HfSn3S6Se2, sheet
functional: DFT-PBEsol
electron affinity (EA): 5.79 eV

trigonal AlIn₂Sb₂As(112̄0) surface (space group P3m1, trigonal), 8.9 Å thick film
functional: DFT-HSE06
electron affinity (EA): 3.75 eV

trigonal Pb₃C₂Ge(112̄0) surface (space group P3m1, trigonal), 4.0 Å thick film
functional: DFT (LDA)
electron affinity (EA): 4.33 eV

hexagonal SnKAs(101̄0) surface (space group P6₃mc, hexagonal), 3.6 Å thick film
functional: DFT-r2SCAN
electron affinity (EA): 3.67 eV

beta-GaSe, 2D form, thickness of 3 layers
functional: HSE06+D3(BJ)
electron affinity (EA): 3.63 eV
observed: GaSe (phase not stated): electron affinity 3.35 eV

Pb2SnSSe2 (space group P3m1), (11-20) surface, 8.6 Å film
functional: DFT-HSE06
electron affinity (EA): 3.32 eV

carobbiite (KF), (110) surface, 11.3 Å thick film
functional: PBE+D3(BJ)
electron affinity (EA): 0.90 eV

hexagonal HfSe₂ (space group P6₃/mmc, hexagonal), 2D form, thickness of 2 layers
functional: DFT (LDA)
electron affinity (EA): 5.89 eV

WMoO6 (space group Pm), sheet, 1 layer
functional: DFT-PBEsol
remark: doubtful
electron affinity (EA): 7.55 eV

monoclinic Bi₄SSe₅ (space group C2/m, monoclinic), 2D form, thickness of 2 layers
functional: DFT (LDA)
electron affinity (EA): 5.42 eV

Bi₃SbSe₂Te₄, 2D form
functional: PBE+D3(BJ)
remark: doubtful
electron affinity (EA): 4.73 eV

B2NP (space group R3m), (11-20) surface, 8.7 Å film
functional: optB88-vdW
electron affinity (EA): 4.74 eV

orthorhombic Ta₂O₅(110) surface (space group Cmmm, orthorhombic), 14.9 Å thick film
functional: optB88-vdW
electron affinity (EA): 4.31 eV
observed: Ta2O5 (phase not stated): electron affinity 3.3 eV

w-BN(112̄0) surface (space group P6₃mc, hexagonal), 8.9 Å thick film
functional: HSE06@PBE
electron affinity (EA): 2.23 eV
observed: BN (cubic, F-43m): electron affinity -0.3 eV

orthorhombic PbNa₂O₂(010) surface (space group P2₁2₁2₁, orthorhombic), 13.5 Å thick film
functional: DFT-r2SCAN
electron affinity (EA): 1.62 eV

trigonal Cd₂SeTe(112̄0) surface (space group P3m1, trigonal), 8.9 Å thick film
functional: HSE06@PBE
electron affinity (EA): 3.80 eV